DFT results

At the r2SCAN level, an O atom (neighbours Ga at 2.03 Å (which has 4 O), Zn at 2.04 Å (4 O), In at 2.09 Å (6 O), Zn at 2.11 Å (4 O); 3.61 Å from the defect) at interstitial H (charge -1; as H on metal; nearest metals Zn at 1.7 Å, In at 2.1 Å, Zn at 2.9 Å, Ga at 3.0 Å and In at 3.2 Å) in am-InGaZnO4 (remark: such values missed their lab check; a learned potential made the glass; usually not the lowest form at this charge; includes a lasting rearrangement of the glass) shows a nuclear quadrupole coupling constant C_Q of ¹⁷O of -2.38 MHz and an EFG asymmetry parameter η of 0.54.
At the PBEsol level, the Σ53 (950)[001] symmetric tilt grain boundary in bcc Ta (remark: the same calculation in r2SCAN missed its lab check; may depend on the cell's size) shows a GB energy of 1.545 J/m2.